Ag2CdZn3Ga2S8 [P1], at 6 GPa by r2SCAN meta-GGA -> harmonic average of the effective mass of holes over crystal directions 0.563 m0
Li2YScTe4 [Imma] by BLYP -> harmonic average of the effective mass of holes over crystal directions 0.351 m0
ZrMo2O8 [P-3m1], at 3 GPa by SCAN+rVV10 -> harmonic average of the effective mass of holes over crystal directions 2.173 m0
C$_7$H$_3$ClN$_2$O$_2$ [P$\bar{1}$], pressure: 3 GPa by DFT-LDA (remark: doubtful) -> harmonic average of the effective mass of holes over crystal directions 2.687 m0
beta-tridymite O$_2$Si [P6$_3$/mmc], shear strain of +1.2% between the [1$\bar{1}$00] and [0001] directions by HSE06 hybrid DFT (remark: doubtful) -> harmonic average of the effective mass of holes over crystal directions 1.410 m0
CaC2 [P-1] by optB88-vdW -> harmonic average of the effective mass of holes over crystal directions 2.207 m0
strontium lead bismuth oxide SrPbBi$_4$O$_8$ [Cm] by rev-vdW-DF2 (remark: doubtful) -> harmonic average of the effective mass of holes over crystal directions 3.403 m0
CO$_2$-III by r²SCAN+D3(BJ) -> harmonic average of the effective mass of holes over crystal directions 2.820 m0
Na2Ga2SeTe3 [Fmm2], +2.4% biaxial strain in the (010) plane by DFT (PBEsol) -> harmonic average of the effective mass of holes over crystal directions 0.495 m0, elastic strain energy 5.427 meV atom⁻¹, average in-plane stress (σ$_{xx}$ + σ$_{yy}$)/2 (tensile > 0) 1.421 GPa
bismuth selenide BiSe$_2$ [C2/m], biaxially strained by -0.75% in the (001) plane by rev-vdW-DF2 -> harmonic average of the effective mass of holes over crystal directions 0.219 m0, elastic strain energy 1.004 meV atom⁻¹, average in-plane stress (σ$_{xx}$ + σ$_{yy}$)/2 (tensile > 0) -0.750 GPa
lead cadmium chloride Pb$_2$CdCl$_6$ [P$\bar{3}$1m] by TASK -> harmonic average of the effective mass of holes over crystal directions 1.119 m0
rubidium silver titanium selenide Rb$_2$Ag$_2$TiSe$_4$ [C222] by DFT (PBEsol) -> harmonic average of the effective mass of holes over crystal directions 0.688 m0, median optical excitation energy 4.360 eV